Simulation summary

| Compound | Space group | System | Method | ω at 50% κph accumulation [1/cm] | ω at 90% κph accumulation [1/cm] |
|---|---|---|---|---|---|
| rhombohedral GaRhO3 | R-3 | at 300 K | r²SCAN | 79 | 190 |
| monoclinic ordered SnSe0.5S1.5 | Cm | at 300 K | r²SCAN+rVV10 | 48 | 111 |
| monoclinic CuGaSeS | Cc | at 300 K | r²SCAN | 37 | 65 |
| monoclinic ordered CdSnSb0.5P1.5 | C2 | at 300 K | r²SCAN+rVV10 | 30 | 78 |
| Y2ScAlO6 | P21/c | at 300 K | r²SCAN | 72 | 240 |
| rhombohedral Tl6TeO6 | R-3 | at 300 K | r²SCAN | 25 | 370 |
| MnVO4 | Imma | at 300 K | r²SCAN+U | 106 | 295 |
| orthorhombic MgP2 | Pna21 | at 300 K | r²SCAN | 56 | 120 |
| monoclinic zirconium tritelluride (ZrTe3) | P21/m | at 300 K | r²SCAN+rVV10 | 43 | 88 |
| orthorhombic ZnBeTe2 | Pmn21 | at 600 K | r²SCAN+rVV10 | 37 | 98 |
| Ag2ZnSiTe4 | I-42m | at 300 K | r²SCAN+rVV10 | 30 | 84 |
| orthorhombic SrCaMgSbAs | Cmc21 | at 300 K | r²SCAN+rVV10 | 44 | 99 |
| monoclinic Gd2W2O9 | P21/c | at 600 K | r²SCAN | 47 | 228 |
| beta-thulium pyrosilicate | - | at 300 K | r²SCAN | 60 | 170 |
| CoTiO3 | R-3 | at 600 K | r²SCAN+U | 79 | 238 |
| orthorhombic CaMg2VF8 | Cmmm | at 600 K | r²SCAN+U | 111 | 287 |
| monoclinic VP2O7 | P21 | at 600 K | r²SCAN+U | 83 | 373 |
| triclinic CaSi2O5 | P-1 | at 600 K | r²SCAN | 97 | 415 |
| rhombohedral SrLaON | R3m | at 600 K | r²SCAN | 75 | 178 |
| rhombohedral VSb3Se8 | R-3m | at 300 K | r²SCAN+rVV10 | 39 | 88 |
| monoclinic Ca2MoO5 | C2 | at 300 K | r²SCAN | 61 | 235 |
| monoclinic RbZn(HSeO3)2Cl | P2/c | at 300 K | r²SCAN | 37 | 147 |
| rhombohedral NiMn2Ti3(PO4)6 | R3 | at 300 K | r²SCAN+U | 55 | 166 |
| Ho2MgSe4 spinel | - | at 300 K | r²SCAN+rVV10 | 29 | 74 |
| Sr2SeS | R-3m | at 300 K | r²SCAN+rVV10 | 68 | 122 |
| orthorhombic dicalcium silicide | - | at 600 K | r²SCAN | 64 | 192 |
| monoclinic BaZrSi2O7 | P21/c | at 300 K | r²SCAN | 47 | 170 |
| Cs3Fe2F9 | P63/mmc | at 300 K | r²SCAN+U | 36 | 242 |
| orthorhombic Cd2OSe | Pnma | at 300 K | r²SCAN | 42 | 162 |
| scheelite dysprosium orthovanadate | - | at 300 K | r²SCAN | 64 | 232 |
| orthorhombic strontium thioindate (SrIn2S4) | Cccm | at 300 K | r²SCAN+rVV10 | 35 | 116 |
| rhombohedral RhGeTe3 | R-3 | at 600 K | r²SCAN+rVV10 | 32 | 69 |